Calculated properties

Formula, System, Method, Remark, Result
gas-phase ligand exchange Ta((CH3)3CN)(N(CH3)2)3 + SiH2Cl2 → TaH((CH3)3CN)(N(CH3)2)2 + SiHCl2N(CH3)2, -, PBE0-D3(BJ)//ωB97X-D3(BJ), not checked against measurements, enthalpy change of the reaction at 298 K 14.9 kJ/mol
protonolysis reaction MoF₆(g) + CH₃SH(g) → Mo(CH₃S)F₅(g) + HF(g), -, PW6B95-D3(BJ)//ωB97X-D3(BJ), the same calculation in ωB97M-V missed its lab check on transition metals' reaction enthalpies, enthalpy change of the reaction at 298 K 16.8 kJ/mol
the gas-phase ligand exchange Pt(acac)2 + SiH2I2 → Pt(acac)I + SiH2IOC(CH3)(CHC(CH3)(O)), acac: acetylacetonate, ωB97M-V//ωB97X-D3(BJ), not checked against measurements, enthalpy change of the reaction at 298 K 68.1 kJ/mol; ΔGr at 1 bar and 100 °C 48.6 kJ/mol; ΔGr at 1 bar and 200 °C 43.4 kJ/mol; ΔGr at 1 bar and 300 °C 38.2 kJ/mol; ΔGr at 1 bar and 400 °C 33.0 kJ/mol
the gas-phase protolysis Ti(CH3)2Cp2 + CH3OH → Ti(CH3O)(CH3)Cp2 + CH4, -, r²SCAN-D4//ωB97X-D3(BJ), the same calculation in ωB97M-V missed its lab check on transition metals' reaction enthalpies, enthalpy change of the reaction at 298 K -163.8 kJ/mol
"Ta(N(CH₃)₂)5 + Si₂H₆ → Ta(N(CH₃)₂)4(SiH₃) + SiH₃N(CH₃)₂ (silylation, gas phase)", -, ωB97M-V//ωB97X-D3(BJ), not checked against measurements, enthalpy change of the reaction at 298 K 13.4 kJ/mol; ΔGr at 1 bar and 100 °C 1.4 kJ/mol; ΔGr at 1 bar and 200 °C -1.4 kJ/mol; ΔGr at 1 bar and 300 °C -4.1 kJ/mol; ΔGr at 1 bar and 400 °C -6.7 kJ/mol
formation of PtH(CH₃)₃(CO)₂ from Pt(CH₃)₂(CO)₂ and CH₄ by gas-phase oxidative addition, -, ωB97M-V//ωB97X-D3(BJ), this method missed its lab check on transition metals' reaction enthalpies; the path may end in a higher isomer of the product, enthalpy change of the reaction at 298 K 141.9 kJ/mol; ΔGr at 1 bar and 100 °C 195.3 kJ/mol; ΔGr at 1 bar and 200 °C 209.8 kJ/mol; ΔGr at 1 bar and 300 °C 224.1 kJ/mol; ΔGr at 1 bar and 400 °C 238.2 kJ/mol
protonolysis reaction Ta(OH)Br₄(g) + H₂O(g) → Ta(OH)₂Br₃(g) + HBr(g), -, ωB97M-V//ωB97X-D3(BJ), this method missed its lab check on transition metals' reaction enthalpies, enthalpy change of the reaction at 298 K -16.2 kJ/mol; ΔGr at 1 bar and 100 °C -13.4 kJ/mol; ΔGr at 1 bar and 200 °C -13.2 kJ/mol; ΔGr at 1 bar and 300 °C -13.2 kJ/mol; ΔGr at 1 bar and 400 °C -13.3 kJ/mol
protonolysis reaction PtF₆(g) + HCl(g) → PtClF₅(g) + HF(g), -, PW6B95-D3(BJ)//ωB97X-D3(BJ), the same calculation in ωB97M-V missed its lab check on transition metals' reaction enthalpies; strong spin-orbit coupling is left out, enthalpy change of the reaction at 298 K -84.1 kJ/mol
gas-phase ligand exchange between ZrCl₄ and In(CH₃)₃ to form Zr(CH₃)Cl₃ and In(CH₃)₂Cl, -, r²SCAN-D4//ωB97X-D3(BJ), not checked against measurements, enthalpy change of the reaction at 298 K 21.0 kJ/mol
the gas-phase protolysis IrH(PF3)4 + HCl → IrCl(PF3)4 + H2, -, r²SCAN-D4//ωB97X-D3(BJ), the same calculation in ωB97M-V missed its lab check on transition metals' reaction enthalpies, enthalpy change of the reaction at 298 K 15.2 kJ/mol
gas-phase ligand exchange ScCp2Cl + Al(CH3)3 → Sc(CH3)CpCl + Al(CH3)2Cp, -, ωB97M-V//ωB97X-D3(BJ), not checked against measurements, enthalpy change of the reaction at 298 K 143.7 kJ/mol; ΔGr at 1 bar and 100 °C 136.2 kJ/mol; ΔGr at 1 bar and 200 °C 134.3 kJ/mol; ΔGr at 1 bar and 300 °C 132.4 kJ/mol; ΔGr at 1 bar and 400 °C 130.5 kJ/mol
protonolysis reaction WBr₃Cl₂(g) + HCl(g) → WBr₂Cl₃(g) + HBr(g), -, PW6B95-D3(BJ)//ωB97X-D3(BJ), the same calculation in ωB97M-V missed its lab check on transition metals' reaction enthalpies; strong spin-orbit coupling is left out, enthalpy change of the reaction at 298 K 3.9 kJ/mol